First-principles data

At the DFT-PBEsol level, YGaAlN3 (Cm) (+3% uniaxial strain along [100], other dimensions held) (remark: doubtful) shows a hole mass (harmonic mean over directions) of 1.318 m_e.
According to AM05, SnGe3SeTe3 (Cm) has a hole mass (harmonic mean over directions) of 0.281 m_e.
According to DFT-PBEsol, CoZnSiO4 (Imma, #74) has a hole mass (harmonic mean over directions) of 3.435 m_e and a largest spin moment on one atom of 2.487 μB.
At the DFT-r2SCAN level, ordered W0.25Mo0.75S0.75Se1.25 (P3m1, #156) (applied [0001]–[1-100] shear of +4.5%) shows a hole mass (harmonic mean over directions) of 1.036 m_e.
At the DFT-PBE level, ordered KTa0.5Nb0.5O3 (R3m, #160) (remark: doubtful) shows a hole mass (harmonic mean over directions) of 1.677 m_e.
According to LDA+U, MgSiO3 (R32) (remark: doubtful) has a hole mass (harmonic mean over directions) of 2.683 m_e.
At the DFT-PBE level, YScTa2O8 (P2, #3) (ε_biax = -1.6% in the (001) plane) shows a hole mass (harmonic mean over directions) of 2.503 m_e.
At the PBEsol+U level, LuZn3PAs2 (P-6m2, #187) (under uniaxial strain of -0.5% in the [0001] direction) (remark: doubtful) shows a hole mass (harmonic mean over directions) of 0.278 m_e.
According to revPBE, a 2D sheet of YInTe2Cl2 has a hole mass (harmonic mean over directions) of 0.749 m_e.
According to mBJ, kyanite (Al2SiO5) (under 3 GPa pressure) has a hole mass (harmonic mean over directions) of 2.689 m_e.
According to PBEsol+D3, Zn7S5Se2 (I-4m2) has a hole mass (harmonic mean over directions) of 0.372 m_e.
According to r²SCAN+D3(BJ), ZnAl2SiO6 (I4/m) has a hole mass (harmonic mean over directions) of 1.713 m_e.
According to PBE+D3, ordered Mg0.5Zn0.5Te (P3m1, #156) (ε_biax = -2.4% in the (0001) plane) has a hole mass (harmonic mean over directions) of 0.313 m_e, an energy relative to the unstrained cell of 9.402 meV/atom and a mean in-plane stress, positive in tension of -2.051 GPa.
According to vdW-DF-C09, ordered W0.5Mo0.5S2 (R3m, #160) has a hole mass (harmonic mean over directions) of 0.629 m_e.
According to DFT-PBE, LaLuAl2O6 (Imm2, #44) ((100) plane strained biaxially by -1.5%, remaining dimensions unchanged) (remark: doubtful) has a hole mass (harmonic mean over directions) of 1.071 m_e.
According to DFT-PBE, Si2N2O (Cmc21) (+2% uniaxial strain along [100]) has a hole mass (harmonic mean over directions) of 2.027 m_e, an energy relative to the unstrained cell of 4.068 meV/atom and a uniaxial stress, positive in tension of 5.551 GPa.
According to WC, TiZrS4 (P3m1) (+0.75% uniaxial strain along [11-20]) (remark: doubtful: the gap is so narrow that the bands may be inverted) has a hole mass (harmonic mean over directions) of 0.541 m_e.
According to GLLB-SC, WMo3Se8 (Pmm2) (+1.5% biaxial strain in the (010) plane, other dimensions held) has a hole mass (harmonic mean over directions) of 0.937 m_e.
At the DFT (LDA) level, ordered Ba0.5Sr0.5TiO3 (Pmm2, #25) (under uniaxial strain of +2.4% in the [001] direction) (remark: doubtful) shows a hole mass (harmonic mean over directions) of 1.226 m_e.
At the DFT-PBEsol level, Ba2TiSnO6 (P4/mmm, #123) (under uniaxial strain of +2% in the [100] direction) shows a hole mass (harmonic mean over directions) of 1.067 m_e, an energy relative to the unstrained cell of 4.159 meV/atom and a uniaxial stress, positive in tension of 5.101 GPa.
According to DFT-PBE, a 2D sheet of GeCrTe3 (both in-plane lattice constants changed by +2.4%) has a hole mass (harmonic mean over directions) of 0.303 m_e, a largest spin moment on one atom of 3.091 μB, an energy relative to the unstrained cell of 9.743 meV/atom and a mean in-plane stress, positive in tension of 1.546 N/m.
According to DFT-PBE, ordered Cd0.5Zn0.5Te (P-4m2, #115) (under uniaxial strain of -1.6% in the [001] direction) has a hole mass (harmonic mean over directions) of 0.160 m_e, an energy relative to the unstrained cell of 0.871 meV/atom and a uniaxial stress, positive in tension of -0.468 GPa.
At the LAK level, ScGaMgO4 (R3m, #160) shows a hole mass (harmonic mean over directions) of 1.458 m_e.
At the DFT-PBE level, ordered Ga0.75Al0.25As (Pmm2, #25) (ε_biax = +2% in the (100) plane) (remark: doubtful: the gap is so narrow that the bands may be inverted) shows a hole mass (harmonic mean over directions) of 0.047 m_e.